First-principles data

Q: What does DFT (r2SCAN) give for Ir diffusing by the vacancy mechanism in NbAl₃ (space group I4/mmm, no. 139) (on the Al sublattice, in a pair with one Al vacancy) (remark: not checked against measurements; activation energies built on it missed their lab check)?
A: The migration energy in the (001) plane is 1.74 eV, the upper bound on the 3D migration barrier is 1.90 eV and the highest saddle-point energy for solute jumps, relative to the most stable solute–vacancy pair is 1.74 eV.

Q: What does DFT (r2SCAN) give for interstitial Co (Coᵢ) diffusion in C-type Sc₂O₃ (path: the lowest for long-range travel, charge +1) (remark: not checked against measurements)?
A: The diffusion energy barrier is 1.51 eV and the migration volume ΔV_m = ∂E_m/∂P is 4.2 Å³.